With LAK, we obtain for a sulfur-for-nitrogen substitution (4-fold site) in AlBN₂ [Cm, No. 8] (1-in-16 replacement) (remark: doubtful: it includes the strain energy of another functional's geometry) a substitution energy of 5.49 eV.

With MACE-MPA-0 (machine-learned potential), we obtain for a bismuth-for-lead substitution in PbB₂GeO₆ [R3̄, No. 148] (1-in-4 replacement) a substitution energy of 1.02 eV.

Calculations on As substituting for Se (next to 3 Ta) in TaMoSe4 [P-6m2] (1 in 16) with vdW-DF-C09 (remark: doubtful: it includes the strain energy of another functional's geometry) yield a substitution energy of 1.68 eV.

With PET-OMat-S (machine-learned potential), we obtain for Mo substituting for V in Hf2VTiSi4 [Pm] (1 in 4) a substitution energy of 0.13 eV.